First-principles data

formula & space group & system & theory & remark & result \\
\hline
Al$_3$LaO$_6$ & C2/c & (0 0 1) face, slab thickness = 8.2 Å & r2SCAN+D3(BJ)-ATM & - & ionization potential 6.12 eV \\
Ag4CdGe2S7 & Cc & Ga substituting for Ge (site 1 of 2), 1 in 4 & DFT (r2SCAN) & - & substitution energy -0.24 eV \\
As$_3$Ga$_7$Sb$_4$ & Cm & Pb$_{\mathrm{Ga}}$ (site 5 of 7), site fraction 1/21 & BEEF-vdW & - & substitution energy 1.34 eV \\
C$_3$NbTi$_2$ & P$\bar{3}$m1 & (10$\bar{1}$0) face, slab thickness = 5.3 Å & r2SCAN+SOC & - & work function 3.92 eV \\
Ta2Nb2Mn & I4/mmm & Sc substituting for Ta, 1 in 10 & DFT (r2SCAN) & - & substitution energy 0.82 eV \\
CuSe2 & P63/mmc & (10-10) surface, 9.8 Å film & DFT (PBEsol) & - & work function 5.08 eV \\
NbPd$_2$Zr$_3$ & - & (110) film, ~10 Å slab cut parallel to the {110} planes of the cubic parent structure & DFT (PBEsol) & - & density of states within about 0.2 eV of the Fermi level 1.359 states/eV per atom \\
Sc$_7$Si$_{16}$W & Cc & far configuration & r2SCAN+SOC & - & density of states within about 0.4 eV of the Fermi level 0.298 states/eV per atom \\
NSc$_2$Sn & P6$_3$/mmc & (11$\bar{2}$0) face, slab thickness = 6.5 Å & r2SCAN+SOC & doubtful: it includes the strain energy of another functional's geometry & surface energy 1.51 J/m² \\
I$_6$Mg$_2$Sr & - & Cl$_{\mathrm{I}}$ (next to 2 Mg and 1 Sr) in a sheet, site fraction 1/18 & DFT (r2SCAN) & - & calculated widest gap near the Fermi level 4.128 eV; calculated gap between filled and empty levels 4.128 eV \\
GeVZr & I4/mmm & - & DFT (PBEsol) & - & volume 16.5 Å³ per atom \\
Cu$_5$MgO$_8$ & I$\bar{4}$m2 & Ag$_{\mathrm{Cu}}$ (4-fold site), site fraction 1/10 & PET-OMat-S (machine-learned potential) & not the ground state & substitution energy 1.30 eV \\